Simulation summary

Calculations on K₂BaI₄ (space group C2/m, No. 12) with r2SCAN+rVV10 yield a hole mass (at 3° from a) of 1.5 m_e, a hole mass (along b) of 7.8 m_e and a hole mass (at 3° from the normal to the ab plane) of 25 m_e.
With DFT (r2SCAN), we obtain for BaMnGe₂S₆ (space group C2/c, No. 15) a hole mass (at 18° from a) of 1.8 m_e, a hole mass (at 18° from the normal to the ab plane) of 3.4 m_e and a hole mass (along b) of 5.0 m_e.
With DFT (r2SCAN), we obtain for CaGa₂Se₂S₂ (space group Cccm, No. 66) a hole mass (along b) of 0.38 m_e, a hole mass (along a) of 1.1 m_e and a hole mass (along c) of 1.8 m_e.
Calculations on AgS₂IO₈ (space group C2/m, No. 12) with r2SCAN+rVV10 yield a hole mass (at 8° from a) of 1.9 m_e, a hole mass (at 8° from the normal to the ab plane) of 5.6 m_e and a hole mass (along b) of 8.6 m_e.
With DFT (r2SCAN), we obtain for Li₄FeH₆ (space group R3̄c, No. 167) a hole mass (in the ab plane) of 12 m_e and a hole mass (along c) of 14 m_e.
Calculations on RbSrInCl6 (space group P-31c) with r2SCAN+rVV10 yield a hole mass (in the ab plane) of 23 m_e and a hole mass (along c) of 10 m_e.
With r2SCAN+rVV10, we obtain for C₁₂H₁₅NO₅ (space group P2₁, No. 4) a hole mass (along b) of 1.3 m_e, a hole mass (along a) of 11 m_e and a hole mass (normal to the ab plane) of 43 m_e.
Calculations on Ra₃SrSn₂O₆ (space group P3̄m1, No. 164) with DFT (r2SCAN) yield a hole mass (in the ab plane) of 0.81 m_e and a hole mass (along c) of 3.7 m_e.
Calculations on NiVAsO6 (space group P-31c) with r2SCAN+U yield a hole mass (in the ab plane) of 4.5 m_e and a hole mass (along c) of 2.9 m_e.
Calculations on Y₂GeBr₂ (space group P3̄m1, No. 164) with r2SCAN+rVV10 yield a hole mass (in the ab plane) of 0.75 m_e and a hole mass (along c) of 19 m_e.
With r2SCAN+rVV10, we obtain for SrCaCdAsP (space group Cmc2₁, No. 36) a hole mass (along a) of 0.41 m_e, a hole mass (along c) of 0.52 m_e and a hole mass (along b) of 0.60 m_e.
Calculations on ScSbO₄ (space group C2/c, No. 15) with DFT (r2SCAN) yield a hole mass (at 16° from c) of 2.5 m_e, a hole mass (along b) of 5.1 m_e and a hole mass (at 16° from the normal to the bc plane) of 5.8 m_e.
With DFT (r2SCAN), we obtain for RbKSb₂O₄ (space group C2, No. 5) a hole mass (at 8° from c) of 1.0 m_e, a hole mass (along b) of 9.1 m_e and a hole mass (at 8° from the normal to the bc plane) of 13 m_e.
With DFT (r2SCAN), we obtain for Na₂Ba₆Nb₂O₉(PO₄)₂ (space group P3̄m1, No. 164) a hole mass (in the ab plane) of 2.5 m_e.
With r2SCAN+rVV10, we obtain for HoI2Br (space group C2/m) a hole mass (at 4° from [101]) of 0.57 m_e, a hole mass (at 5° from [10−1]) of 1.9 m_e and a hole mass (along b) of 1.9 m_e.
With r2SCAN+U, we obtain for SrAgCoF₆ (space group P4₂nm, No. 102) a hole mass (in the ab plane) of 4.1 m_e.
With DFT (r2SCAN), we obtain for Ag2TiTe3O12 (space group C2/m) a hole mass (at 2° from c) of 0.85 m_e, a hole mass (at 2° from the normal to the bc plane) of 5.2 m_e and a hole mass (along b) of 8.8 m_e.
With r2SCAN+rVV10, we obtain for K₃Ca₂PaSe₆ (space group C2/m, No. 12) a hole mass (at 7° from the normal to the bc plane) of 2.6 m_e, a hole mass (along b) of 3.4 m_e and a hole mass (at 7° from c) of 12 m_e.
Calculations on Na2BaSi2O6 (space group P21) with DFT (r2SCAN) yield a hole mass (normal to the bc plane) of 2.2 m_e, a hole mass (along c) of 9.3 m_e and a hole mass (along b) of 13 m_e.
Calculations on Na₆WO₆ (space group R3̄, No. 148) with DFT (r2SCAN) yield a hole mass (in the ab plane) of 15 m_e and a hole mass (along c) of 22 m_e.
With DFT (r2SCAN), we obtain for AgCuAl₂O₄ (space group P6̄m2, No. 187) a hole mass (in the ab plane) of 2.3 m_e.
With DFT (r2SCAN), we obtain for CaBi₂O₄ (space group Fdd2, No. 43) a hole mass (along a) of 0.47 m_e, a hole mass (along b) of 0.56 m_e and a hole mass (along c) of 1.6 m_e.
Calculations on C₉H₁₅N₃O (space group P1̄, No. 2) with r2SCAN+rVV10 yield a hole mass (at 6° from the normal to the ab plane) of 4.4 m_e and a hole mass (at 6° from [110]) of 5.0 m_e.
With r2SCAN+rVV10, we obtain for PdAu₂F₈ (space group C2/m, No. 12) a hole mass (at 2° from [10−1]) of 0.65 m_e, a hole mass (along b) of 9.1 m_e and a hole mass (at 24° from the normal to the ab plane) of 9.4 m_e.
Calculations on BaYAgSe₃ (space group P2₁/m, No. 11) with r2SCAN+rVV10 yield a hole mass (along b) of 0.37 m_e, a hole mass (at 11° from the normal to the bc plane) of 1.9 m_e and a hole mass (at 11° from c) of 5.5 m_e.
Calculations on Tl₃Re₂OCl₁₀ (space group I4/mmm, No. 139) with r2SCAN+rVV10 yield a hole mass (in the ab plane) of 10 m_e and a hole mass (along c) of 1.6 m_e.
Calculations on V₃O₃(PO₄)₂ (space group P2₁/c, No. 14) with r2SCAN+U yield a hole mass (along b) of 3.4 m_e.
Calculations on C22H22N2O6 (space group P-1) with r2SCAN+rVV10 yield a hole mass (at 10° from [110]) of 2.8 m_e and a hole mass (at 15° from [1−10]) of 4.3 m_e.
Calculations on RhTe₆Br₃ (space group R3̄c, No. 167) with r2SCAN+rVV10 yield a hole mass (in the ab plane) of 0.84 m_e and a hole mass (along c) of 1.1 m_e.
With r2SCAN+rVV10, we obtain for BaLaBi2Se6 (space group P21/c) a hole mass (at 19° from [10−1]) of 0.26 m_e, a hole mass (at 33° from the normal to the bc plane) of 2.0 m_e and a hole mass (along b) of 8.1 m_e.
With DFT (r2SCAN), we obtain for Rb₂Li₃GaO₄ (space group Ibam, No. 72) a hole mass (along a) of 3.4 m_e, a hole mass (along b) of 4.0 m_e and a hole mass (along c) of 4.7 m_e.
Calculations on SrIrO4 (space group C2/c) with DFT (r2SCAN) yield a hole mass (along b) of 4.6 m_e, a hole mass (at 12° from a) of 4.6 m_e and a hole mass (at 12° from the normal to the ab plane) of 6.5 m_e.